DFT results

## Pd3Au3Ag3InSn5 [R3]
DFT-PBEsol results
remark: doubtful: the cell and its end members may not have kept one structure
mixing enthalpy with respect to P3m1 PdAuAgSn2 and P3m1 PdAuAgIn2: -6.097 meV/atom